formula; symmetry; case; functional; remark; result
PtCl2(CO)2·HN(CH3)2 adduct preceding gas-phase protolysis to Pt(N(CH3)2)Cl(CO)2 and HCl; -; spin singlet; ωB97X-D3(BJ); -; "distance between the Pt and Cl atoms whose bond is broken in the reaction 2.31 Å; Mayer bond order (MBO) of the Pt–Cl bond cleaved during the reaction 0.76; distance between the H and N atoms whose bond is broken in the reaction 1.01 Å; Mayer bond order (MBO) of the H–N bond cleaved during the reaction 0.95; r_Pt–N (bond formed during the reaction) 2.71 Å; Mayer bond order of the Pt–N bond formed in the reaction 0.04"
CHf2Pb MAX phase; -; -; DFT (r2SCAN); not checked against measurements; "ballistic conductance per unit area across the (0001) plane 0.266 ×10¹⁵ S/m²; ballistic conductance per unit area across the (10-10) plane 0.665 ×10¹⁵ S/m²; ballistic conductance per unit area across the (11-20) plane 0.669 ×10¹⁵ S/m²; ballistic conductance per unit area across the (10-11) plane 0.659 ×10¹⁵ S/m²; orientation-averaged ballistic conductance per unit area 0.567 ×10¹⁵ S/m²"
one Sr atom on free-standing monolayer 1H-WS2 with one S vacancy in the upper face; -; at the transition state for passing through; r2SCAN+rVV10; -; "z (mid-plane of the sheet = 0) -0.60 Å; Sr Bader charge 1.16 e; Hirshfeld magnetic moment of Sr 0.00 Bohr magnetons; net spin magnetization 0 Bohr magnetons; shortest strontium–sulfur distance 2.48 Å; shortest strontium–tungsten distance 2.49 Å"
Al3Li; Pm-3m; Li self-interstitial, Li-Li dumbbell on the Li site, approximately along ⟨001⟩; r2SCAN + dilute-defect thermodynamics; not checked against measurements; "E_f^eff (300 °C, stoichiometric) 2.11 eV; effective defect formation energy E_f,eff from the local Arrhenius slope of concentration at 300 °C, off-stoichiometric with 0.2 at.% excess Al 2.20 eV; effective defect formation energy E_f,eff from the local Arrhenius slope of concentration at 300 °C, off-stoichiometric with 0.2 at.% excess Li 2.03 eV"
gas-phase reaction AsMe2(SiH3) → AsMe2 + SiH3; -; -; PBE0-D3(BJ); -; "length of the As-Si bond to the dissociating ligand before dissociation 2.357 Å; total Wiberg-Mayer bond index to the leaving ligand 0.99; k_rel (relaxed force constant) of the bond undergoing dissociation 165 N/m; q_Bader(leaving ligand) in the reactant 0.36 e; vertical electronic dissociation energy (unrelaxed fragments) 272 kJ/mol"
the gas-phase reaction ZrCp2Me2 + NH3 → ZrCp2Me(NH2) + CH4; -; -; transition-state theory on PBE0-D3(BJ); "not checked against measurements; the barrier from the reactants' complex may be much higher"; "log10 of the rate per molecule in s⁻¹ at a co-reactant partial pressure of 100 Pa and 200 °C -5.4; log10 of the rate per molecule in s⁻¹ at a co-reactant partial pressure of 100 Pa and 300 °C -4.2; log10 of the rate per molecule in s⁻¹ at a co-reactant partial pressure of 100 Pa and 400 °C -3.2"
rutile O2Sn; -; substitutional Mg on the Sn site, defect charge -2, conc. 1E20 cm-3, w/o free-carrier scattering, directional avg.; PBEsol (partly with r2SCAN force constants) + T-matrix and Boltzmann transport; "the same calculation in r2SCAN missed its lab check on dopants that give free carriers; the defect's scattering is probably a little low"; "κ_L reduction at 300 K 20 %; defect contribution to the thermal resistivity at 300 K 6.4 m K/kW"
CH3CH2CH3* dissociation to CH3CH2CH2* + H* at the (111) surface of copper; -; -; r2SCAN+rVV10//rev-vdW-DF2; the same calculation in rev-vdW-DF2 missed its lab check; "activation energy from the adsorbed reactant 1.42 eV; saddle-point energy with respect to the gaseous reactant 1.02 eV"
the reaction Ru(EtCp)2* → Ru(cyclo[C(CHCH3)CHCHCHCH])(EtCp)* + H* on Ru(0001) precovered with 1.3 (EtCp) per nm²; -; 1.59 nm² cell; r2SCAN+rVV10//rev-vdW-DF2; the same calculation in rev-vdW-DF2 missed its lab check on clean surfaces' barriers; "activation energy from the adsorbed reactant 0.51 eV; E_TS(covered) − E_TS(clean), both relative to the gas phase 0.54 eV"
Si(nPr)Cl3 adsorbed on TiN(111), with a full layer of NH in the places of the next N; -; coverage 1.08 per nm², intact; r2SCAN+rVV10; an idealized termination; d_min(Cl_ads···H_surf), nonbonded 2.76 Å
diamond cubic Si; -; Se at a substitutional site next to a Si vacancy, charge state 0, S = 1, approximately C_3v symmetry; r2SCAN on HSE06 geometries; the ground state is unsure; "summed spin population Σρ(Se) 0.02 electrons; summed spin population Σρ(Si) 1.98 electrons"
Si–F bond cleavage in SiH3-F by OH⁻ in aqueous solution; -; associative pathway, 3 additional explicit waters, etchant concentration 1 mol/L; DLPNO-CCSD(T)/CBS//B3LYP-D4 plus ωB97M-V/SMD solvation; "this method missed its lab check; no saddle was found, so a constrained structure stands in for it; in ωB97M-V/SMD it lies below a neighboring minimum, so is no barrier from that side"; free energy of TS1 (Si–O formation with H transfer) relative to the isolated reactants at 25 °C 31.1 kJ/mol
isolated neutral Ba–Ir atom pair; -; lowest state found, E(AB) − E(A) − E(B); scalar-relativistic MP2; "not checked against measurements; less sure, as one determinant describes the pair poorly"; "interatomic potential energy U(r) at r = 0.6 Å 2513.4 eV; interatomic potential energy U(r) at r = 0.8 Å 866.5 eV; interatomic potential energy U(r) at r = 0.9 Å 537.4 eV"
SiH* dissociation to H* and Si* on the Si-terminated (112) surface of tetragonal WSi2; -; -; harmonic transition-state theory on r2SCAN+rVV10//rev-vdW-DF2; the same calculation in rev-vdW-DF2 missed its lab check on barriers; "log10 of the forward rate constant in s⁻¹ at 200 °C 8.4; log10 of the forward rate constant in s⁻¹ at 300 °C 9.3; log10 of the forward rate constant in s⁻¹ at 400 °C 9.8; 300 °C reverse rate constant per site at unit coverages, log10(k/s⁻¹) 5.5"
amorphous InGaZnO4 cooled from the melt at 270 K/ps; -; "O atom (neighbours Ga at 1.86 Å (which has 5 O), Ga at 1.87 Å (3 O), Zn at 1.95 Å (5 O); 3.23 Å from the defect) at an O vacancy (charge 0; the missing O was bonded to 1 In, 2 Ga and 1 Zn; nearest metals Ga at 1.5 Å, Zn at 1.7 Å, Ga at 2.4 Å, In at 2.5 Å and In at 3.5 Å), 1 eV broadening, energies calibrated against the measured ZnO peak"; LAK with a full core hole on r2SCAN geometries; "such values missed their lab check; a learned potential made the glass"; "O K-edge XANES onset energy at σ = 0.25 Mb 532.34 eV; absorption-weighted mean photon energy ⟨E⟩ at the O K edge from 528 to 548 eV 538.69 eV; O K-edge NEXAFS peak position (1st of 3) 535.3 eV; O K-edge NEXAFS peak energy (2nd peak out of 3) 539.5 eV; O K-edge XAS peak energy E_peak (3rd of 3) 542.0 eV"
the aqueous cleavage of the Si-Si bond of SiH(SiH3)(OH)-SiH3 (a cluster model of silicon) by F⁻; -; 3 further explicit waters, etchant at 1 mol/L, associative path; ωB97M-V/SMD//B3LYP-D4; "this method missed its lab check; in ωB97M-V/SMD it lies below a neighboring minimum, so is no barrier from that side"; free energy of the third activated complex (H transfer) relative to the sum of the individual reactant free energies at 25 °C 45.5 kJ/mol